Simulation summary

Within r2SCAN, UBC (#141) is found to have an E_f of -0.50 eV atom⁻¹.

Within r2SCAN, Li17Al17As4Se8S20 (#111) is found to have a magnetization M of 0.00 μ_B/atom.

The (0001) face of LaB2C (#166) was studied in PBEsol, where its surface energy equals 1.51 J/m².

The (211) surface of HfCo5 (F-43m) was studied in r2SCAN, where its surface energy equals 2.51 J/m².

Within r2SCAN, full-Heusler Fe2NbAl (#225) is found to have a K_0 of 227 GPa.

pyrochlore Eu2Hf2O7 was studied in HSE06 (remark: the magnetic order is undecided), where its site magnetic moment (max.) equals 5.90 μB, its saturation magnetization equals 0.95 T and its ferromagnetic stabilization energy relative to the lowest competing magnetic order equals 0.0 meV per magnetic atom.

Within PBEsol, the (01-15) surface of LaPdPt2 (R-3m) is found to have a surface energy of 1.56 J/m².

Within r2SCAN, Ca2Hf3O8 (#12) is found to have a K_0 of 126 GPa.

Within r2SCAN, RbAgZrS3 (#63) is found to have a magnetization M of 0.00 μ_B/atom.

The (110) face of B2 FeRh (#221) (slab: large) was studied in r2SCAN, where its E_ad of F using r²SCAN equals -0.99 eV.

Within r2SCAN+U, Cu3Ge2Ta2O12 (Pn-3) is found to have a mass density of 7.48 g/cm3 and a formation energy with respect to competing phases of 21 meV/atom.

ScRu3Al2 (Cmmm) was studied in r2SCAN (remark: the magnetic order is undecided), where its magnetization M equals 0.08 μ_B/atom.

Within G₀W₀@r2SCAN, CsGaAl2As2Te2 (#119) is found to have a bandgap calculated with G0W0 of 2.27 eV.

The (001) face of CsNb3O8 (#62) was studied in the study of adsorption in HSE06 (starting from r2SCAN's structures), where its energy of adsorption of OH from the Heyd–Scuseria–Ernzerhof (HSE06) functional equals 2.46 eV.

Within r2SCAN+rVV10, KCa2Zn2C6Cl (#156) is found to have a mass density of 2.96 g/cm3, a formation energy with respect to competing phases of 53 meV/atom, a crystal binding energy relative to isolated atoms of 5.17 eV atom⁻¹ and a DOS at E_F of 0.32 per eV per atom.

La3Pd4Sb4 (#71) was studied in r2SCAN, where its E_f equals -1.09 eV atom⁻¹.

Within HSE06, Al2TaSbO8 (Imm2) is found to have a calculated band gap E_g of 4.30 eV.

Within HSE06, ZnIn2SiAs4 (#82) is found to have a calculated direct gap E_g^dir of 1.05 eV.

OsNb8Mo3O32 (P1) was studied in HSE06, where its calculated E_gap with SO coupling equals 1.56 eV, its mass density equals 4.71 g/cm3 and its formation energy with respect to competing phases equals 31 meV/atom.

Within r2SCAN, LiSr3CdAsS3 (#160) is found to have a volume of 25.4 Å³/atom.

Within r2SCAN, Na2NdPd2 (#127) is found to have a volume of 24.3 Å³/atom.

The (10-1) face of BaCu2ThS4 (#12) was studied in r2SCAN, where its surface energy equals 0.39 J/m².

LiMg7Hg23BS32 (#8) (elements: Hg and Li) was studied in r2SCAN, where its energy cost of the most favourable interchange of one mercury atom and one lithium atom equals -0.01 eV.

SrCa3Hf4O12 (#26) was studied in r2SCAN, where its modulus of rigidity (G) equals 100 GPa and its modulus of elasticity equals 250 GPa.

The (0001) face of SrCa2Al6C6 (#164) was studied in the study of adsorption in HSE06 (starting from r2SCAN's structures), where its hybrid-DFT (HSE06) adsorption energy for *H equals -1.10 eV.

Within r2SCAN+rVV10, BaCdSiTe4 (Ama2) is found to have a magnetization M of 0.00 μ_B/atom.

Rb13NaMgGe16 (#14) was studied in HSEsol, where its calculated direct gap E_g^dir equals 1.98 eV, its calculated E_gap with SO coupling equals 1.98 eV, its mass density equals 3.43 g/cm3 and its formation energy with respect to competing phases equals 1 meV/atom.

Pt8AlGe6As (#6) was studied in OFR2, where its calculated band gap E_g equals 0.00 eV.

Within HSE06+D3, AlGeSe3 (#148) is found to have a magnetization M of 0.00 μ_B/atom.

GeTeSe (#9) was studied in HSE06, where its calculated band gap E_g equals 1.49 eV.

Within r2SCAN, CaTa2O4 (#187) is found to have a magnetization M of 0.00 μ_B/atom.

Sr3Ga2O6 (#139) was studied in HSE06, where its calculated direct gap E_g^dir equals 3.57 eV.